[DFT (r2SCAN)] BiSc4Te2Se [P2/m]: unscreened intraband plasma energy = 3.08 eV, lowest bare plasma energy over all polarisations = 2.59 eV, first (lowest) plasmon energy = 16.33 eV, solar absorptance of an opaque sample = 58 %, T_vis of a 10 nm film = 49 %, hyperbolic bandwidth = 0.10 eV
[DFT (r2SCAN)] CaRuAs2 [P4/nmm]: unscreened intraband plasma energy = 5.74 eV, lowest bare plasma energy over all polarisations = 0.68 eV, first (lowest) plasmon energy = 13.34 eV, LSPR quality factor −ε′/ε″ (λ = 633 nm) = 0.06, solar absorptance of an opaque sample = 42 %, T_vis of a 10 nm film = 29 %
[DFT (r2SCAN)] Y2Mg [P4/mmm]: unscreened intraband plasma energy = 2.61 eV, lowest bare plasma energy over all polarisations = 1.13 eV, first (lowest) plasmon energy = 11.78 eV, solar absorptance of an opaque sample = 45 %, T_vis of a 10 nm film = 30 %, hyperbolic bandwidth = 0.00 eV
[DFT (r2SCAN)] Sr3Pt4Ge2 [C2/m]: unscreened intraband plasma energy = 3.20 eV, lowest bare plasma energy over all polarisations = 1.43 eV, first (lowest) plasmon energy = 12.19 eV, solar absorptance of an opaque sample = 49 %, T_vis of a 10 nm film = 38 %, hyperbolic bandwidth = 0.14 eV
[DFT (r2SCAN)] Ca2PtSi2 [C2/m]: unscreened intraband plasma energy = 3.25 eV, lowest bare plasma energy over all polarisations = 1.87 eV, first (lowest) plasmon energy = 14.28 eV, LSPR quality factor −ε′/ε″ (λ = 633 nm) = 0.04, solar absorptance of an opaque sample = 48 %, T_vis of a 10 nm film = 37 %
[DFT (r2SCAN)] PdAgZn4 [F-43m]: unscreened intraband plasma energy = 6.34 eV, first (lowest) plasmon energy = 11.05 eV, LSPR quality factor −ε′/ε″ (λ = 633 nm) = 0.09, solar absorptance of an opaque sample = 35 %, T_vis of a 10 nm film = 20 %, average interband ε₂ between 800 and 2500 nm = 30
[DFT (r2SCAN)] CaPdZn3 [Cmcm]: unscreened intraband plasma energy = 4.54 eV, lowest bare plasma energy over all polarisations = 3.94 eV, first (lowest) plasmon energy = 11.02 eV, LSPR quality factor −ε′/ε″ (λ = 633 nm) = 1.5, solar absorptance of an opaque sample = 23 %, T_vis of a 10 nm film = 35 %
[DFT (r2SCAN)] YbGa2Al2 [I4/mmm]: unscreened intraband plasma energy = 4.10 eV, lowest bare plasma energy over all polarisations = 3.48 eV, first (lowest) plasmon energy = 14.13 eV, solar absorptance of an opaque sample = 40 %, T_vis of a 10 nm film = 17 %, hyperbolic bandwidth = 0.00 eV
[DFT (r2SCAN)] W2Ni3Si [P6_3/mmc]: unscreened intraband plasma energy = 2.97 eV, lowest bare plasma energy over all polarisations = 2.85 eV, first (lowest) plasmon energy = 23.30 eV, solar absorptance of an opaque sample = 40 %, T_vis of a 10 nm film = 18 %, hyperbolic bandwidth = 0.00 eV
[DFT (r2SCAN)] HfNi5Sb [P4/mmm]: unscreened intraband plasma energy = 2.35 eV, lowest bare plasma energy over all polarisations = 2.11 eV, first (lowest) plasmon energy = 16.09 eV, LSPR quality factor −ε′/ε″ (λ = 633 nm) = 0.22, solar absorptance of an opaque sample = 38 %, T_vis of a 10 nm film = 15 %
[DFT (r2SCAN)] Sc3NiCu2Zn3 [P-62m]: unscreened intraband plasma energy = 4.43 eV, lowest bare plasma energy over all polarisations = 3.84 eV, first (lowest) plasmon energy = 13.19 eV, LSPR quality factor −ε′/ε″ (λ = 633 nm) = 0.03, solar absorptance of an opaque sample = 36 %, T_vis of a 10 nm film = 24 %
[DFT (r2SCAN)] Ca2Al3Sn [R-3m]: unscreened intraband plasma energy = 5.07 eV, lowest bare plasma energy over all polarisations = 5.01 eV, first (lowest) plasmon energy = 13.15 eV, LSPR quality factor −ε′/ε″ (λ = 633 nm) = 0.43, solar absorptance of an opaque sample = 35 %, T_vis of a 10 nm film = 25 %
[DFT (r2SCAN)] Zr2RhAu3 [P4mm]: unscreened intraband plasma energy = 3.27 eV, lowest bare plasma energy over all polarisations = 2.28 eV, first (lowest) plasmon energy = 12.11 eV, solar absorptance of an opaque sample = 51 %, T_vis of a 10 nm film = 21 %, hyperbolic bandwidth = 0.00 eV
[DFT (r2SCAN)] Pd2CuAl [I4/mmm]: unscreened intraband plasma energy = 7.11 eV, lowest bare plasma energy over all polarisations = 6.07 eV, first (lowest) plasmon energy = 16.94 eV, LSPR quality factor −ε′/ε″ (λ = 633 nm) = 0.47, solar absorptance of an opaque sample = 33 %, T_vis of a 10 nm film = 32 %
[DFT (r2SCAN)] Ca2Pt3Cu [P6_3/mmc]: unscreened intraband plasma energy = 3.60 eV, lowest bare plasma energy over all polarisations = 3.00 eV, LSPR quality factor −ε′/ε″ (λ = 633 nm) = 0.07, solar absorptance of an opaque sample = 43 %, T_vis of a 10 nm film = 25 %, hyperbolic bandwidth = 0.00 eV
[DFT (r2SCAN)] Sc5PSe5 [C2/m]: unscreened intraband plasma energy = 3.44 eV, lowest bare plasma energy over all polarisations = 2.88 eV, first (lowest) plasmon energy = 1.33 eV, photon-energy span of the clear window above the plasmon = 0.00 eV, solar absorptance of an opaque sample = 66 %, T_vis of a 10 nm film = 69 %